PBEsol gives a BaRu2BP(100) slab (I4mm) (8.0 Å thick) a DOS near EF (about ±0.2 eV) of 0.511 states/eV per atom.
r2SCAN gives a Hf6CN5(100) slab (C2/m) (20.3 Å thick) a DOS near EF (about ±0.2 eV) of 0.252 states/eV per atom.
HSE06 predicts that Co2Cu5 (C2/m) has a DOS near EF (about ±0.2 eV) of 0.281 states/eV per atom, a spin polarization near the Fermi level of -21.26 % and a largest on-site spin moment of 2.056 μB.
PBEsol gives a Ti2Nb2C3N(11-20) slab (R-3m) (7.7 Å thick) a DOS near EF (about ±0.2 eV) of 0.382 states/eV per atom.
r2SCAN gives the (100) surface of LuCuAs2 (P4/nmm) (7.6 Å film) a DOS near EF (about ±0.2 eV) of 0.136 states/eV per atom.
HSE06 predicts that a film with its surfaces parallel to the (10-10) planes of FeCo4Pt (about 10 Å thick, with palladium in place of the outermost cobalt) has a DOS near EF (about ±0.2 eV) of 0.230 states/eV per atom, a spin polarization near the Fermi level of -18.49 % and a largest on-site spin moment of 3.523 μB.
HSE06 gives a film with its surfaces parallel to the (001) planes of scandium monogermanide (with a thickness of about 10 Å) a DOS near EF (about ±0.2 eV) of 0.596 states/eV per atom.
PBEsol predicts that a CuInSn(101) slab (P42/mmc) (3.6 Å thick) has a DOS near EF (about ±0.2 eV) of 0.494 states/eV per atom.
vdW-DF-C09 predicts that a Hf2Nb3TiC6(100) slab (C2/m) (14.3 Å thick) (remark: doubtful) has a DOS near EF (about ±0.2 eV) of 0.370 states/eV per atom.
optPBE-vdW gives a CaZn2Sb2(010) slab (Amm2) (12.9 Å thick) a DOS near EF (about ±0.2 eV) of 0.087 states/eV per atom.
r2SCAN gives an YScGa(100) slab (P4/nmm) (6.4 Å thick) a DOS near EF (about ±0.2 eV) of 1.310 states/eV per atom.
r2SCAN gives the (100) surface of BaPtSi3 (I4mm) (4.4 Å film) a DOS near EF (about ±0.2 eV) of 0.508 states/eV per atom.
HSE06 gives a Sc4AsTe3(100) slab (I4/mmm) (11.4 Å thick) a DOS near EF (about ±0.2 eV) of 0.551 states/eV per atom.
r2SCAN+D3(BJ)-ATM predicts that a Ca4S3(10-11) slab (R-3m) (10.2 Å thick) has a DOS near EF (about ±0.2 eV) of 0.312 states/eV per atom.
r2SCAN+D4 gives a Ba5Sr2(11-20) slab (R-3m) (6.8 Å thick) a DOS near EF (about ±0.2 eV) of 1.305 states/eV per atom.
optPBE-vdW predicts that a Nb2Te3(010) slab (P21/m) (7.2 Å thick) has a DOS near EF (about ±0.2 eV) of 0.618 states/eV per atom.
r2SCAN gives a SnNi2Se3(0001) slab (P-3m1) (5.1 Å thick) a DOS near EF (about ±0.2 eV) of 0.618 states/eV per atom.
v2-sregTM predicts that a Co2Hf3Si4(110) slab (C2/m) (14.2 Å thick) has a DOS near EF (about ±0.2 eV) of 0.620 states/eV per atom.
PBEsol gives L12 Fe3Ni (Pm-3m) a DOS near EF (about ±0.2 eV) of 1.448 states/eV per atom, a mean Fermi speed of 2.454 10⁵ m/s, a spin polarization near the Fermi level of 12.69 % and a largest on-site spin moment of 1.924 μB.
vdW-DF3-opt1 predicts that a Ti6Ir5(010) slab (Cmmm) (19.0 Å thick) has a DOS near EF (about ±0.2 eV) of 0.781 states/eV per atom.
PBEsol predicts that a Mn5Ga6(001) slab (Immm) (11.8 Å thick) has a DOS near EF (about ±0.2 eV) of 0.696 states/eV per atom, a spin polarization near the Fermi level of -42.35 % and a largest on-site spin moment of 3.388 μB.
PBEsol gives a BaPb3(0001) slab (R-3m) (5.7 Å thick) (remark: doubtful) a DOS near EF (about ±0.2 eV) of 0.465 states/eV per atom.
SG4 gives a ScTiCu4Al2(110) slab (I41/amd) (10.7 Å thick) a DOS near EF (about ±0.2 eV) of 0.549 states/eV per atom.
HSE12s gives the (10-10) surface of YCoGa (P-62m) (17.9 Å film) a DOS near EF (about ±0.2 eV) of 0.533 states/eV per atom.